DFT results

compound, space group, method, "volume dependence of the magnetic moment, ∂ln m/∂ln V", bulk modulus B [GPa]
La2Fe2B2C, "C2/m, monoclinic", DFT-r2SCAN, 4.22, 91.6